Simulation summary

At the DFT (r2SCAN) level, ordered Hf<sub>2.5</sub>Zr<sub>2.5</sub>Pt<sub>3</sub> (Amm2, no. 38) (+1% biaxial strain parallel to (001)) shows a maximum distance from Zr to its first-shell neighbors of 3.459 Å and an out-of-plane strain ε<sub>⊥</sub> for the (001) orientation of -0.913 %. According to PBE+D3(BJ), SiZr2GeO8 (Pmm2) (at 2 GPa) has a maximum distance from Zr to its first-shell neighbors of 2.009 Å and a ΔV/V of -2.184 %. According to DFT-PBEsol, ordered Hf<sub>0.5</sub>Zr<sub>0.25</sub>Ti<sub>0.25</sub>N (P2/m, no. 10) (+1% biaxial strain parallel to (100)) has a maximum distance from Zr to its first-shell neighbors of 2.260 Å and an out-of-plane strain ε<sub>⊥</sub> for the (100) orientation of -0.799 %. At the DFT (r2SCAN) level, Nb<sub>3</sub>ZrO<sub>8</sub> (Cmmm, no. 65) (+1.2% biaxial strain parallel to (010)) shows a maximum distance from Zr to its first-shell neighbors of 2.216 Å and an out-of-plane strain ε<sub>⊥</sub> for the (010) orientation of -0.817 %. According to DFT (r2SCAN), Zr<sub>2</sub>TiPdSi<sub>4</sub> (Pm, no. 6) (+2.4% biaxial strain parallel to (010)) has a maximum distance from Zr to its first-shell neighbors of 3.059 Å and an out-of-plane strain ε<sub>⊥</sub> for the (010) orientation of -1.857 %. At the DFT (LDA) level, Hf2ZrCN2 (Imm2) (+1% biaxial strain in the (001) plane) shows a maximum distance from Zr to its first-shell neighbors of 2.313 Å and an out-of-plane strain ε<sub>⊥</sub> for the (001) orientation of -0.602 %. According to DFT-PBE, ordered Hf<sub>1.5</sub>Zr<sub>0.5</sub>CN (C2/m, no. 12) (+1.2% biaxial strain parallel to (001)) has a maximum distance from Zr to its first-shell neighbors of 2.355 Å and an out-of-plane strain ε<sub>⊥</sub> for the (001) orientation of -0.584 %. According to DFT-PBEsol, Zr2TaCo2Si3 (Cmc21) (+0.8% biaxial strain in the (001) plane) has a maximum distance from Zr to its first-shell neighbors of 3.373 Å and an out-of-plane strain ε<sub>⊥</sub> for the (001) orientation of -0.497 %.